Relaxed structures from a DFT study of Si on Al's site near the interface of amorphous Al2O3 on amorphous SiO2

They can include metastable forms and reference structures, such as a clean host or a free molecule. Learned potentials proposed many of the starting structures, and made any amorphous part.

A periodic cell (Al52O148Si35), relaxed in r2SCAN:
235
Lattice="11 0 0 0 11 0 0 0 24.3453" pbc="T T T"
Al 2.411 8.207 0.03
Al 2.531 3.011 0.107
Si 7.213 7.385 0.102
Al 5.241 0.999 0.179
Si 8.917 5.105 0.341
O 4.24 8.561 0.291
Al 5.982 4.688 0.502
O 1.155 1.983 0.552
O 3.953 2.129 0.671
O 2.437 10.09 0.723
Al 1.06 0.189 0.827
Al 10.641 2.855 0.983
O 6.172 6.467 1.007
O 7.661 4.307 1.069
O 8.158 8.28 1.145
Al 9.909 7.719 1.19
O 9.473 1.671 1.281
O 2.667 4.125 1.51
O 9.495 6.014 1.624
Al 3.985 9.777 1.645
O 5.192 0.055 1.7
O 1.834 7.704 1.668
Al 2.435 5.965 1.754
O 5.426 4.003 2.017
Al 3.958 3.096 2.357
O 0.011 3.748 2.522
Al 8.529 1.286 2.622
O 10.556 8.487 2.575
O 0.752 10.782 2.567
Al 5.552 6.785 2.671
O 5.847 8.484 2.736
Al 7.484 9.09 2.724
O 3.881 6.34 2.78
Al 1.369 9.01 2.836
O 7.57 10.824 2.756
Al 7.029 4.032 2.952
Al 9.999 5.104 3.025
O 7.07 2.219 3.127
Al 5.918 0.776 3.208
O 3.166 9.618 3.204
O 4.409 1.783 3.539
O 1.591 5.536 3.506
O 8.616 4.309 3.748
O 6.29 5.614 3.807
Al 1.222 3.734 3.86
Al 0.358 0.733 3.968
O 9.698 1.406 3.983
O 3.172 3.773 4.038
O 8.398 8.41 4.049
O 1.573 1.987 4.152
Al 3.236 5.541 4.211
O 10.113 6.237 4.313
Al 10.222 7.992 4.311
O 1.02 8.458 4.516
O 5.573 10.691 4.632
Al 3.9 10.113 4.719
Al 3.301 2.154 4.956
Al 9.478 2.478 5.379
O 10.937 3.613 5.35
Al 9.037 5.271 5.45
O 0.303 10.816 5.503
O 3.068 0.435 5.605
O 4.148 5.793 5.636
Al 6.088 6.007 5.609
O 7.836 6.432 5.825
Al 7.838 8.228 5.761
O 3.477 8.732 5.761
O 8.438 3.673 6.14
O 5.989 7.76 6.125
O 9.877 8.42 6.142
Al 1.759 8.463 6.099
O 7.976 10.045 6.121
Al 6.476 0.001 6.182
O 6.541 1.678 6.39
Al 9.698 10.462 6.446
Al 1.64 0.229 6.625
O 3.452 2.997 6.59
O 9.611 1.306 6.662
O 5.949 4.567 6.73
O 10.107 5.624 6.844
Al 7.008 3.181 7.045
O 1.255 7.117 6.993
Al 4.667 8.482 7.036
Al 10.945 4.143 7.098
Al 4.208 4.65 7.106
O 5.574 9.999 7.266
O 1.685 9.69 7.484
Al 10.362 7.211 7.574
O 1.269 1.572 7.666
O 1.578 4.371 7.654
Al 2.499 2.894 8.204
O 3.64 6.087 8.172
O 10.074 10.57 8.194
Al 10.516 1.398 8.311
Al 1.796 6.022 8.3
O 10.112 3.192 8.368
O 8.979 8.1 8.54
O 8.167 5.491 8.713
O 3.997 8.857 8.669
O 7.207 3.102 8.854
O 4.231 3.778 8.885
O 0.18 6.55 9.044
Al 5.715 9.701 9.023
Al 2.402 9.434 9.126
Al 8.809 4.025 9.299
Al 7.819 7.019 9.318
Al 8.948 9.726 9.258
O 7.337 10.448 9.341
O 6.285 7.975 9.536
O 5.073 0.268 9.697
Al 5.801 3.673 9.8
O 1.99 2.768 9.911
Al 3.929 5.54 9.93
O 2.41 10.936 10.024
O 2.1 5.462 10.058
O 10.846 1.151 10.157
O 5.693 5.336 10.361
O 1.921 8.157 10.384
Al 6.685 0.766 10.498
Al 0.697 6.724 10.709
Al 1.569 1.325 10.836
O 8.296 1.377 10.903
O 9.559 4.233 10.865
O 9.511 10.005 10.859
O 4.124 6.95 11.089
O 7.893 6.953 11.098
Al 4.036 10.963 11.098
Si 9.65 0.554 11.181
O 5.877 2.532 11.169
Al 1.723 4.025 11.207
Al 5.984 7.061 11.183
O 10.451 7.58 11.501
Si 3.058 8.054 11.625
O 3.364 4.086 11.832
O 3.788 9.417 11.804
O 5.825 0.027 11.931
O 3.027 1.029 12.121
O 0.958 2.59 12.177
O 0.957 5.431 12.176
Si 9.084 7.255 12.217
O 7.474 4.122 12.418
Si 9.054 4.412 12.385
O 10.225 0.796 12.675
Si 6.347 3.051 12.697
O 6.046 7.83 12.767
O 2.248 7.525 12.917
O 9.222 5.867 13.037
O 8.575 8.391 13.233
Si 10.798 2.184 13.29
O 9.762 3.383 13.393
Si 3.63 3.979 13.419
Si 6.067 0.306 13.508
O 5.234 3.875 13.541
Si 1.627 6.141 13.514
O 6.816 1.754 13.557
Si 3.186 1.086 13.763
Si 7.065 8.491 13.82
O 2.837 5.225 14.108
O 4.613 0.487 14.19
O 3.046 2.647 14.155
O 6.846 10.082 14.158
O 2.069 0.188 14.497
O 0.531 6.453 14.634
O 0.18 1.872 14.821
O 7.019 7.757 15.254
Si 0.984 0.702 15.593
Si 10.896 6.572 16.116
O 0.081 10.491 16.122
O 9.704 5.506 16.395
O 10.304 8.058 16.378
O 1.744 1.337 16.847
Si 6.806 7.879 16.837
O 5.323 7.313 17.14
O 1.083 6.297 17.166
Si 10.614 9.401 17.224
O 7.009 9.456 17.295
O 8.123 1.22 17.637
O 7.723 6.771 17.585
O 1.607 3.778 17.685
Si 8.772 5.558 17.733
O 3.139 8.369 17.845
O 8.136 4.046 17.93
O 9.364 9.968 18.056
Si 7.895 10.612 18.077
Si 1.78 2.256 18.153
Si 1.791 5.295 18.2
O 3.352 5.734 18.202
Si 4.154 7.154 18.206
O 0.68 9.063 18.378
Si 7.963 2.566 18.606
O 3.213 2.062 18.888
Si 2.17 9.043 18.943
O 9.687 6.066 18.975
O 0.659 1.746 19.236
O 2.615 10.549 19.224
O 6.48 2.321 19.251
O 7.197 10.779 19.541
O 1.08 5.359 19.665
O 4.706 7.326 19.734
Si 3.265 0.827 19.939
O 8.998 2.529 19.88
Si 6.29 0.98 20.166
O 4.771 0.489 20.282
Si 10.636 5.819 20.264
O 2.325 8.15 20.291
Si 0.711 1.397 20.838
Si 3.671 7.542 20.97
O 9.776 4.766 21.133
O 2.297 1.212 21.205
O 10.883 0.097 21.305
Si 9.53 3.202 21.271
O 10.907 6.998 21.303
O 10.987 2.591 21.648
O 6.666 1.308 21.667
O 3.413 6.158 21.749
O 4.325 8.612 21.988
O 9.851 9.037 22.354
O 8.465 2.96 22.472
Si 0.009 7.918 22.622
Si 10.102 10.597 22.657
O 8.704 0.365 22.909
Si 7.666 1.597 22.88
O 1.52 8.407 22.908
O 2.546 3.982 23.049
Si 3.448 5.312 23.124
Si 5.064 9.124 23.302
O 6.515 8.372 23.416
O 5.076 10.703 23.388
O 4.968 4.86 23.503
O 8.116 6.203 23.755
O 10.582 7.261 24.044
O 10.943 10.664 24.013
O 6.734 1.826 24.183
O 10.113 4.157 24.28
O 2.839 6.311 24.314

A periodic cell (Al103O296Si71, charge +1), relaxed in HSE06:
470
Lattice="11 11 0 -11 11 0 0 0 24.3453" pbc="T T T"
O -0.97 4.211 0.039
Al 2.393 19.407 0.036
Al 2.517 3.006 0.129
O 3.775 9.091 0.142
Al 5.378 12.103 0.093
Al 2.498 13.95 0.1
Si -3.851 7.553 0.238
Al -5.657 12.049 0.176
O 2.884 17.378 0.181
Si 6.994 7.505 0.301
O 0.939 13.188 0.303
Si -2.073 5.308 0.388
O 3.204 6.165 0.38
O -6.818 8.74 0.375
Si -2.164 16.291 0.415
O 1.109 2.065 0.547
O 4.105 13.269 0.471
Al 6.038 15.951 0.547
O -8.629 10.333 0.627
O -6.973 13.205 0.598
Al -4.982 15.842 0.565
O 2.287 10.991 0.669
Al -10.105 11.282 0.798
Al -0.53 13.986 0.828
Al 0.535 11.556 0.94
Al -0.421 2.904 1.03
O -3.325 4.477 1.134
O -4.942 6.644 1.169
O 5.979 6.554 1.2
Al 0.044 7.353 1.236
O -3.089 8.534 1.206
O 1.468 8.523 1.22
O -3.351 15.405 1.151
O 7.997 8.367 1.29
O -1.293 12.456 1.256
Al -1.233 18.839 1.258
O -1.436 1.592 1.369
Al 3.65 10.278 1.518
O -1.454 6.202 1.604
Al -7.171 10.04 1.61
O 2.728 4.017 1.72
O 5.117 11.263 1.7
O 2.625 14.765 1.739
O -1.522 17.121 1.678
O 1.846 18.992 1.674
Si 2.583 5.689 1.788
O -5.88 11.244 1.781
Al 2.392 17.316 1.912
O 5.454 15.166 2.014
O 1.053 6.038 2.068
Al 4.175 14.03 2.132
O -5.559 15.125 2.059
Al -6.862 14.028 2.224
O -0.146 14.624 2.411
O -10.367 10.831 2.537
O 0.009 3.685 2.623
O -0.45 8.363 2.619
O 0.462 10.903 2.615
Al -2.434 12.241 2.581
Al 8.481 12.277 2.629
O -0.503 19.551 2.628
Al -3.544 9.065 2.804
Al 1.149 9.246 2.832
O -3.473 10.847 2.829
O 7.454 10.856 2.821
Al -3.903 4.171 2.94
Al -0.831 5.232 2.889
Al 5.358 6.736 2.909
Al -5.563 6.833 2.9
Al 7.328 9.105 2.892
O 1.16 16.58 2.919
Al 1.274 20.147 2.872
O 5.751 8.402 3.046
O -3.892 13.28 3.027
Al -3.874 15.129 2.99
Al -0.711 16.223 2.996
O 3.533 6.276 3.078
O -5.191 8.503 3.117
O 3.003 9.87 3.099
O 7.081 13.314 3.097
O -7.92 9.842 3.189
Al 5.88 11.918 3.239
Al 1.497 14.738 3.153
O 3.681 17.456 3.171
Al -5.007 11.843 3.252
O 4.395 13.058 3.592
O -2.286 4.466 3.671
O -6.659 13.092 3.676
O -2.274 15.444 3.698
O 1.629 13.044 3.842
O -4.67 5.626 3.906
O -4.703 16.597 3.924
Al 0.243 0.652 4.011
Al 0.29 11.94 4.019
O -1.437 12.395 4.024
Al 0.896 3.418 4.098
O -2.572 8.346 4.09
O 8.367 8.402 4.106
O 9.582 12.316 4.058
O 1.56 1.819 4.179
O -0.604 6.144 4.34
Al -0.779 7.924 4.306
O 2.727 15.104 4.416
O -0.84 17.283 4.367
Al -0.818 19.006 4.356
O 2.336 4.237 4.478
O 0.999 8.571 4.514
O 0.987 19.529 4.522
Al 3.806 10.28 4.611
O 5.491 10.856 4.648
Al -7.071 10.161 4.685
O -5.457 10.887 4.688
Al 3.039 16.776 4.768
Al 2.924 5.798 4.868
Al 3.122 13.373 4.947
Al -7.816 13.14 5.055
Al -1.843 5.174 5.337
Al -1.901 16.193 5.357
Al -1.708 2.254 5.526
O -0.2 3.276 5.474
O 0.223 10.918 5.511
O 2.946 11.544 5.535
Al -1.619 13.346 5.495
O -0.119 14.215 5.483
O 0.209 21.765 5.543
O -7.411 8.709 5.633
O 3.544 8.818 5.592
Al -4.78 5.933 5.723
O -7.963 11.392 5.651
Al -4.818 16.93 5.748
O 4.365 5.636 5.759
Al -3.096 8.189 5.78
Al 7.855 8.189 5.809
O 4.402 16.722 5.821
O -2.982 6.359 5.937
Al 1.849 8.371 5.992
O -3.046 17.377 5.997
Al 1.886 19.288 5.979
O -2.579 3.649 6.099
O -3.017 10.009 6.112
O 7.954 10.007 6.13
O -2.644 14.647 6.067
O 1.98 17.556 6.132
O 1.985 6.638 6.207
O -4.856 7.692 6.225
O 6.059 7.715 6.181
O -1.144 8.277 6.189
Al -4.484 11.013 6.234
Al 6.494 11.018 6.171
O -1.19 19.325 6.214
O 6.724 12.667 6.448
Al 9.676 10.313 6.536
Al -1.312 10.414 6.473
Al -9.4 11.073 6.623
Al 1.599 11.172 6.599
O -4.444 12.659 6.593
O -7.515 13.938 6.629
O -0.706 5.458 6.742
O 3.513 13.959 6.658
O -0.73 16.451 6.734
O -1.559 12.204 6.809
O 9.524 12.153 6.823
Al -6.251 8.467 6.93
Al 4.711 8.578 6.878
O -4.931 15.578 6.992
O 6.088 15.571 6.97
Al -0.068 3.92 7.125
Al 7.1 14.173 7.14
Al -0.024 14.907 7.055
Al 4.32 4.511 7.247
Al -3.909 14.161 7.155
Al 4.328 15.544 7.246
O -5.406 9.974 7.251
O 5.589 10.039 7.258
O -9.296 9.449 7.376
O 1.706 9.543 7.366
Al -1.175 6.915 7.614
O 1.273 1.418 7.696
O 1.54 4.207 7.669
O 1.272 12.455 7.728
O 1.544 15.222 7.699
Al -1.19 17.875 7.652
Al 1.836 5.923 7.936
Al 1.84 16.927 7.857
Al 2.518 2.778 8.249
O -0.863 10.447 8.206
O 3.565 5.826 8.324
O 10.135 10.414 8.26
Al 2.523 13.805 8.256
O 3.546 16.861 8.333
Al -0.474 1.251 8.389
O -0.897 3.061 8.417
Al -0.492 12.293 8.361
O -0.882 14.092 8.396
O 0.441 6.955 8.482
O -2.233 8.1 8.529
O -6.991 8.735 8.548
O 4 8.759 8.515
O 0.454 17.931 8.473
O -2.241 19.094 8.551
O -2.315 5.665 8.736
O -2.309 16.676 8.748
O -3.662 14.29 8.948
O 7.325 14.272 8.939
O -6.75 14.535 8.915
O 4.253 14.586 8.943
Al -8.556 9.359 9.042
Al 2.441 9.405 9.024
Al -5.286 9.602 8.999
Al 5.712 9.605 9.005
Al -2.064 9.692 9.243
Al 8.931 9.669 9.301
O -3.676 10.378 9.326
O 7.324 10.365 9.348
Al -2.039 15.029 9.349
Al -2.062 4.026 9.362
Al -3.262 6.98 9.401
Al -3.277 17.974 9.417
O -4.779 7.905 9.607
O 6.211 7.907 9.63
O -5.94 11.107 9.717
O 5.065 11.12 9.718
Al -5.194 14.619 9.82
Al 5.803 14.634 9.836
O 1.908 2.713 9.926
O -8.569 10.854 9.96
O 2.439 10.871 9.978
O 1.941 13.722 9.951
Al 3.721 5.341 10.13
O 1.758 5.46 10.097
Al 3.709 16.341 10.131
O -0.153 1.001 10.209
O -0.165 12.019 10.19
O 1.764 16.443 10.17
Al 0.67 6.892 10.259
O 1.903 8.211 10.292
Al 0.677 17.858 10.254
O 1.886 19.194 10.32
O -5.407 16.265 10.37
O 5.602 16.282 10.374
Al -4.332 11.63 10.521
Al 6.674 11.637 10.525
Al -9.41 12.229 10.832
Al 1.582 12.239 10.829
O -1.23 4.16 10.885
O -1.486 9.864 10.851
O 9.504 9.865 10.906
O -2.71 12.215 10.923
O 8.302 12.228 10.903
O -1.247 15.152 10.892
O -3.229 6.733 11.132
O 4.004 6.86 11.117
Al -6.973 10.82 11.109
Al 4.034 10.843 11.115
O -5.091 13.397 11.103
O 5.916 13.403 11.111
O -3.237 17.717 11.146
O 3.998 17.865 11.121
Al 1.503 3.955 11.243
Al -5.148 6.966 11.204
Al 5.857 6.96 11.232
O -0.695 7.267 11.185
Si -1.352 11.409 11.215
Si 9.647 11.415 11.237
O -0.701 18.238 11.169
Al 1.536 14.95 11.286
O 3.305 4.153 11.649
Si 2.943 7.989 11.603
Si 2.926 18.971 11.635
O 3.338 15.152 11.683
O 3.717 9.317 11.842
O -7.327 9.319 11.871
O -5.206 10.919 11.945
O 5.809 10.925 11.948
Si -1.962 7.082 12.144
O -7.928 11.971 12.059
O 3.079 11.967 12.088
Si -1.954 18.056 12.148
O 0.939 2.383 12.188
O -3.403 3.972 12.222
O 0.942 13.367 12.197
O -3.423 14.975 12.244
Si -1.829 4.301 12.385
Si -1.842 15.278 12.39
O 0.897 5.004 12.524
Si -4.581 13.958 12.598
Si 6.44 13.96 12.604
O 0.918 15.957 12.601
O 1.999 7.397 12.745
O -5.002 7.781 12.75
O -0.813 11.62 12.721
O 10.175 11.652 12.741
O 6.014 7.75 12.797
O 1.996 18.371 12.788
O -1.752 5.761 13.041
O -1.742 16.738 13.048
O -2.443 8.252 13.138
O -2.423 19.232 13.14
Si -0.209 2.037 13.323
Si 3.687 4.025 13.252
Si -0.215 13.008 13.316
O -5.711 14.874 13.304
O 5.325 14.874 13.332
Si 3.721 15.031 13.281
O -1.256 3.228 13.411
O -1.278 14.186 13.402
Si 1.633 6.001 13.525
Si -4.927 11.243 13.507
Si 6.1 11.244 13.509
O -4.172 12.691 13.516
O 6.865 12.688 13.51
Si 1.649 16.975 13.582
Si -7.777 12.101 13.696
Si 3.251 12.109 13.719
Si -3.945 8.412 13.777
Si 7.086 8.402 13.802
O 3.048 5.308 14.003
O -7.896 13.689 13.976
O 3.133 13.695 14.002
O 3.087 16.311 14.042
O -4.125 10.012 14.116
O 6.901 10.008 14.111
O -6.369 11.494 14.186
O 4.665 11.502 14.196
O -8.896 11.21 14.423
O 2.149 11.228 14.483
O 0.672 6.432 14.718
O 0.699 17.38 14.799
O 0.179 1.789 14.858
O 0.166 12.761 14.852
O -4.029 7.694 15.217
O 7.056 7.728 15.266
Si -9.948 11.644 15.58
Si 1.072 11.668 15.61
O 0.251 10.412 16.146
O 0.191 21.409 16.105
Si -0.015 6.535 16.156
Si 0.001 17.519 16.232
O -1.208 5.454 16.348
O -0.63 8.012 16.406
O -0.623 19 16.437
O -1.184 16.438 16.478
Si -4.156 7.828 16.813
O -9.138 12.282 16.797
O 1.831 12.375 16.821
Si 6.877 7.836 16.861
O 1.144 6.265 17.232
O 5.42 7.249 17.233
O -3.9 9.408 17.218
Si -0.302 9.357 17.235
Si -0.318 20.369 17.233
O -5.608 7.291 17.27
O 7.072 9.414 17.321
O 1.145 17.288 17.332
O -3.205 6.718 17.498
O 1.714 3.732 17.621
O -2.871 12.186 17.601
O 8.168 12.184 17.591
O -3.177 17.737 17.577
Si -2.174 5.497 17.654
O -2.83 4 17.828
O 1.663 14.758 17.803
Si -2.163 16.506 17.776
O -7.806 8.333 17.915
O 3.212 8.262 17.86
O -2.833 15.005 17.949
O -1.563 9.977 18.012
O 9.427 9.967 18.03
Si -3.052 10.57 18.017
Si 1.891 2.215 18.093
Si 7.954 10.592 18.074
Si 1.872 5.225 18.204
O 3.434 5.647 18.232
Si 1.845 13.215 18.178
Si -6.789 7.137 18.323
Si 4.23 7.067 18.272
Si 1.862 16.267 18.333
O 3.422 16.709 18.338
O 0.739 9.015 18.405
O 0.736 20.09 18.404
Si 8.004 13.541 18.537
Si -2.979 13.513 18.598
O -7.683 13.022 18.836
O -1.258 5.984 18.896
Si 2.241 8.97 18.928
O 3.265 13.012 18.922
Si -8.786 9.036 18.979
O -1.282 16.999 19.046
O 0.758 1.721 19.162
O 2.734 10.47 19.155
O 0.728 12.602 19.21
O 6.519 13.307 19.17
O -8.295 10.527 19.256
O -4.418 13.267 19.333
O -3.779 10.691 19.466
O 7.283 10.801 19.547
O 1.13 5.24 19.653
O -1.956 2.546 19.81
O 4.731 7.217 19.823
O -1.889 13.44 19.816
O 1.131 16.322 19.784
O -6.297 7.356 19.869
Si 3.335 11.738 19.919
Si -7.652 11.826 19.928
Si 6.343 12 20.132
Si -0.316 5.773 20.185
Si -4.622 11.884 20.172
O 2.376 8.095 20.282
O 4.848 11.449 20.257
O -6.162 11.497 20.328
Si -0.338 16.746 20.334
O 2.295 19.155 20.337
Si 0.793 1.424 20.767
Si 0.76 12.246 20.804
Si 3.712 7.586 21.037
O -1.193 4.781 21.099
O -0.045 7.017 21.136
Si -7.369 7.598 21.068
O -0.031 0.132 21.241
Si -1.406 3.212 21.195
O 2.337 12.038 21.189
O -8.628 12.265 21.168
Si -1.385 14.081 21.225
O -1.176 15.646 21.153
O -0.103 10.962 21.277
O -0.132 17.895 21.416
O 0.073 2.635 21.54
O 6.674 12.453 21.616
O 0.067 13.463 21.601
O -4.167 12.035 21.683
O 4.354 8.791 21.89
O 3.367 17.265 21.918
O 3.455 6.338 22.03
O -6.818 8.738 22.076
O -1.122 20.065 22.19
O -2.41 2.946 22.428
O -1.19 8.895 22.411
O -2.442 13.793 22.413
Si 0.033 7.803 22.531
Si 10.121 10.61 22.532
Si -0.839 10.433 22.634
Si -0.07 18.92 22.644
O 1.456 8.554 22.709
O 8.705 11.344 22.722
Si 7.737 12.621 22.796
Si -3.214 12.456 22.881
O 1.44 19.372 22.973
O -2.132 11.279 23.061
O 2.573 4.122 23.208
O 2.525 15.113 23.211
Si 3.58 5.371 23.296
Si -5.971 9.191 23.346
Si 4.88 9.322 23.294
O 5.134 10.879 23.278
Si 3.455 16.411 23.28
O -4.602 8.35 23.404
O -5.919 10.767 23.437
O -5.902 15.836 23.495
O 4.984 15.98 23.572
O 6.22 8.462 23.669
O -3.011 6.326 23.854
O -0.229 6.974 23.888
O 0.169 10.492 23.931
O -3.122 17.333 23.913
O -0.124 21.692 23.936
Al 1.853 9.443 24.121
O -0.638 18.408 24.074
O -4.112 12.745 24.197
O 6.927 12.805 24.177
O -1.092 15.293 24.193
